DFT results

Formula, Case, Method, Remark, Result
Si, "Cu substitutional (Cu_{Si}), charge +1, spin 1, about C3v symmetry, nucleus: Cu with 4 Si at 2.35 to 2.42 Å, part of the defect and with the most spin", HSE06 hybrid DFT, "transition-metal guests' couplings missed their lab check; the ground state is unsure; much of the isotropic part may be the PAW potential's error; the orbital term is left out, and may be large", smallest-magnitude principal value of the ⁶³Cu hyperfine tensor -24.2 MHz; principal value of A(⁶³Cu) with the second-largest magnitude -24.2 MHz; largest-magnitude principal value of the ⁶³Cu hyperfine tensor -118 MHz; core-electron part A1c of the ⁶³Cu contact hyperfine coupling -10.8 MHz
4H-SiC, "F–F complex (F_{i}–F_{i}), 4H polytype, charge 0, atom: F with 1 C at 1.57 Å and 1 Si at 1.67 Å, part of the defect", PBEsol ΔSCF on r2SCAN geometries, "such values missed their lab check, which had only other elements", F 1s core-level binding energy shift relative to substitutional F on the C site in charge state +1 -0.03 eV
the reaction cyclo[CH(SiI2)CHCHCHCH]* → cyclo[CH(SiI)CHCHCHCH]* + I* on Ru/Si-terminated CsCl-type RuSi(110), -, r2SCAN+rVV10//rev-vdW-DF2, the same calculation in rev-vdW-DF2 missed its lab check, activation energy from the adsorbed reactant 0.22 eV
amorphous TiO2 surface bearing 4.1 OH groups per nm², "3-hexyne adsorbed, at a gas pressure of 10 Pa, in a 1.46 nm² simulation cell", transition-state theory on ωB97M-V//r2SCAN+rVV10, not checked against measurements; one patch of a glass that a learned potential made, "log10 of the equilibrium fractional coverage by the intact molecule at 250 °C, ignoring reactions -4.3"
1 ML H(fcc)/Ru(0001), "F atom (in HF, which has no bond to the surface; bonded to H; donating an H bond to F) of reacted F2 (split into HF (with H from the slab, with no bond to the surface) and F (on Ru)), areal coverage of 0.99 per square nanometer", r2SCAN ΔSCF on r2SCAN+rVV10 geometries, "its lab check passed, but had no case like this; other products may be lower", fluorine 1s electron binding energy below the Fermi level after calibration against a single experimental peak 685.40 eV
Cu3Au-type TiIr3, r2SCAN-relaxed structure, PBEsol + Boltzmann transport with a constant mean free path, the same calculation in r2SCAN missed its lab check, ordinary Hall coefficient for ωcτ ≪ 1 at 295 K (RH < 0 for electrons) 1.60 ×10⁻¹⁰ m³/C
tetragonal P42/nmc ZrO2 with Sr substituting 6.25% of the cation sites and charge-compensating vacancies on 3.12% of the O sites, "film constrained in plane to the (111) net of the polar phase, biaxially strained by +2%, own lowest-energy orientation, alloy modeled by one Zr30Sr2O62 SQS", r2SCAN+rVV10, "the tetragonal cell is distorted, and is tetragonal only on average", mean atomic charge of Sr from Bader analysis 1.60 e; mean atomic charge of Zr from Bader analysis 2.69 e; mean atomic charge of O from Bader analysis -1.35 e
"Si–C scission (cluster: SiF3-CH3, model for: low-k OSG, etchant: HF, solvent: water)", "explicit solvation by 3 further H2O, 1 mol dm⁻³ etchant, by an associative mechanism", ωB97M-V/C-PCM//B3LYP-D4, this method missed its lab check, "activation free energy at 25 °C (largest rise from the reactants or any earlier minimum) 149.0 kJ mol⁻¹; log10 k (Eyring, per bond, k in s⁻¹, 25 °C, 1 M etchant) -13.3"